## Ba2MnNbS6 in Fm-3m
DFT-r2SCAN results
field gradient Vzz (Ba): 0.02 ×10²¹ V/m²
field gradient Vzz (S): 6.72 ×10²¹ V/m²
field gradient's asymmetry (S): 0.00
quadrupole coupling size (S): 11.3 MHz
highest NQR line (S): 5.64 MHz

## Ru2FeBa3O9 in P6_3mc
r²SCAN+U results
magnetic moment: 0.0 μB/atom

## La3CF5 in C2/c
DFT-r2SCAN results
nearest neighbours (La–C): 2.31 Å
nearest neighbours (La–F): 2.50 Å

## PdPt8Al2 in C2/m
DFT-r2SCAN results
states at the Fermi level: 0.66 per eV per atom

## NpSrNa2O4 in P2/m
r²SCAN shifted to the HSE06 gap results
onset of direct absorption at 1 per μm: 3.56 eV
calculated onset above band gap: 0.54 eV
onset of direct absorption at 10 per μm: 3.64 eV
direct absorption at 589 nm: 0.00 per μm
efficiency of an ideal solar cell 0.5 μm thick by direct absorption: 1.0 %

## AlNi2Sc2 in C2/c
DFT-r2SCAN results
elastic constant (C44): 34.9 GPa
elastic constant (C55): 49.5 GPa
elastic constant (C66): 52.5 GPa
elastic constant (C15): -12.3 GPa
elastic constant (C25): 7.5 GPa
elastic constant (C35): -4.2 GPa

## Ag5SeF2 in Cm
DFT-r2SCAN results
interband ε2 (0.5 eV): 0.00
interband ε2 (0.75 eV): 0.00
interband ε2 (1 eV): 0.32
interband ε2 (1.25 eV): 3.2
interband ε2 (1.5 eV): 6.9
interband ε2 (2 eV): 11

## C5H12CuN2O4 in P-1
r²SCAN+rVV10 results
elastic constant (C24): 1.9 GPa
elastic constant (C25): 2.9 GPa
elastic constant (C26): -1.6 GPa
elastic constant (C34): 1.0 GPa
elastic constant (C35): -2.5 GPa
elastic constant (C36): 1.7 GPa

## Sn3GaIn4Ba2 in P-4m2
DFT-r2SCAN results
states at the Fermi level per eV per atom of its element (Sn 5p): 0.16

## Ga2Co15Nd2 in R-3m
DFT-r2SCAN results
formation energy: 0.0 eV/atom

## AgCr(PO4)2 in P-1
r²SCAN+U results
states at the Fermi level: 0.046 per eV per atom

## Bi2TlRb3Se6 in C2/m
r²SCAN+rVV10 results
field gradient Vzz (Tl): 3.11 ×10²¹ V/m²
field gradient's asymmetry (Tl): 0.30
field gradient Vzz (Bi): 1.14 ×10²¹ V/m²
field gradient's asymmetry (Bi): 0.10
quadrupole coupling size (Bi): 11.7 MHz
highest NQR line (Bi): 1.94 MHz

## C14H11GdN2O11 in P-1
r²SCAN+rVV10 results
bulk modulus: 32 GPa

## Ga3Y4Si in Pmm2
DFT-r2SCAN results
elastic constant (C44): 49.3 GPa
elastic constant (C55): 48.1 GPa
elastic constant (C66): 81.4 GPa

## AlCu2Ca2 in Immm
DFT-r2SCAN results
quadrupole coupling size (Cu): 28.6 MHz
highest NQR line (Cu): 14.5 MHz
field gradient Vzz (Al): 1.30 ×10²¹ V/m²
field gradient's asymmetry (Al): 0.18
quadrupole coupling size (Al): 4.60 MHz
highest NQR line (Al): 1.37 MHz

## GaAgRhBa2 in P4/nmm
DFT-r2SCAN results
electrons per atom (filled shells, Ba 5p): 6.0
band centre from the Fermi level (filled shells, Ba 5p): -14.19 eV
electrons per atom (filled shells, Rh 4d): 8.5
band centre from the Fermi level (filled shells, Rh 4d): -2.35 eV
electrons per atom (filled shells, Ag 4d): 9.9
band centre from the Fermi level (filled shells, Ag 4d): -5.31 eV

## C15H11IO2S in P-1
r²SCAN+rVV10 results
volume: 11 Å³/atom

## BaAg2SnSe4 in I222
r²SCAN+rVV10 shifted to the HSE06 gap results
refractive index at 589 nm (along a): 3.11
refractive index at 589 nm (along b): 3.11
refractive index at 589 nm (along c): 2.79

## GaRu2Sc in P4/mmm, Ru-99 Moessbauer spectrometry
DFT-r2SCAN results
isomer shift against Ru metal (Ru): -0.40 mm/s
quadrupole coupling (Ru): 0.05 mm/s
field gradient Vzz (Ru): 0.62 ×10²¹ V/m²
field gradient's asymmetry (Ru): 0.00

## GaZr5Sb3 in P6_3/mcm
DFT-r2SCAN results
states at the Fermi level: 0.38 per eV per atom

## Zr2Nd2O7 in Fd-3m
DFT-r2SCAN results
distance to the next valence band: 0.00 eV

## RbNaCa2Nb4O13 in P4/mmm
r²SCAN shifted to the HSE06 gap results
refractive index at long wavelengths: 2.05
electronic permittivity: 4.21
refractive index at 589 nm: 2.11
birefringence at long wavelengths: 0.044
birefringence at 589 nm: 0.040
Abbe number: 23

## Ge3S2Cl2 in C2/m
r²SCAN+rVV10 results
volume: 23 Å³/atom

## Sr6Ag2S in P21/c
DFT-r2SCAN results
states at the Fermi level: 0.72 per eV per atom

## C6H7NO6S2 in P-1
r²SCAN+SOC results
valence spin splitting: 0.00 meV
valence spin splitting coefficient α: 0.00 eV Å
conduction spin splitting: 0.00 meV
conduction spin splitting coefficient α: 0.00 eV Å

## Ag5Al2F12 in C2/m
DFT-r2SCAN results
hole mass (along a): 8.0 m_e
hole mass (along b): 16 m_e

## Ga2Ag4Mg3 in C2/m
DFT-r2SCAN results
elastic constant (C46): 3.5 GPa

## TiGeSe3 in Pnma
r²SCAN+rVV10 results
electron density of states mass: 2.1 m_e
effective density of conduction states at 300 K: 7.9e+19 per cm³
distance to the next conduction band: 0.00 eV
hole mass: 0.80 m_e
hole density of states mass: 1.6 m_e
effective density of valence states at 300 K: 5.2e+19 per cm³

## CrFeAlB2 in Amm2
DFT-r2SCAN results
formation energy: -0.3 eV/atom

## Fe2YGeP in I4mm
DFT-r2SCAN results
log moment slope with log volume: 0.65
hydrostatic bulk modulus: 125 GPa

## rhombohedral double perovskite OsCrSr2O6
r²SCAN+U results
effective density of valence states at 300 K: 2.2e+20 per cm³
distance to the next valence band of its spin: 0.01 eV
distance to the valence top of the other spin: 0.74 eV

## KOH·4H2O in P2_1/c
DFT-HSE06 results
calculated least direct gap: 6.73 eV
calculated band gap with spin-orbit coupling: 6.67 eV